First-principles data

Q: What does DFT (r2SCAN) give for InPt₃ (P6₃/mmc)?
A: The absorption of a small sphere in water (400 to 700 nm) is 14 μm²/μm³ and the absorption of a small sphere in water (700 to 1350 nm) is 3.8 μm²/μm³.

Task: estimate the DFT (r2SCAN) result for Co₃GaSc₄ (P4/mmm).
Answer: absorption of a small sphere in water (400 to 700 nm) 12 μm²/μm³ and absorption of a small sphere in water (700 to 1350 nm) 9.0 μm²/μm³

Q: What does DFT (r2SCAN) give for CaCu3Ga2 (Cmcm)?
A: The absorption of a small sphere in water (400 to 700 nm) is 20 μm²/μm³ and the absorption of a small sphere in water (700 to 1350 nm) is 4.7 μm²/μm³.

Q: What does DFT (r2SCAN) give for VWMo (C2/m)?
A: The absorption of a small sphere in water (400 to 700 nm) is 11 μm²/μm³ and the absorption of a small sphere in water (700 to 1350 nm) is 4.0 μm²/μm³.

Q: What does DFT (r2SCAN) give for Ca₅SnZn₄ (P4/mmm)?
A: The absorption of a small sphere in water (400 to 700 nm) is 31 μm²/μm³ and the absorption of a small sphere in water (700 to 1350 nm) is 6.5 μm²/μm³.

Q: What does DFT (r2SCAN) give for Al₂HfIr (Cmcm)?
A: The absorption of a small sphere in water (400 to 700 nm) is 17 μm²/μm³ and the absorption of a small sphere in water (700 to 1350 nm) is 4.6 μm²/μm³.

Q: What does DFT (r2SCAN) give for PrRuSi₂ (P2₁/m)?
A: The absorption of a small sphere in water (400 to 700 nm) is 13 μm²/μm³ and the absorption of a small sphere in water (700 to 1350 nm) is 6.8 μm²/μm³.

Q: What does r²SCAN+rVV10 give for LaY3Sb4 (Cmmm)?
A: The absorption of a small sphere in water (400 to 700 nm) is 12 μm²/μm³ and the absorption of a small sphere in water (700 to 1350 nm) is 4.7 μm²/μm³.